* MoO(N(CH3)2)* → MoO* + N(CH3)2* on the Mo(110) surface: optB88-vdW//rev-vdW-DF2 (remark: this method puts whole depositions too far uphill) reaction energy (each species adsorbed separately) 0.39 eV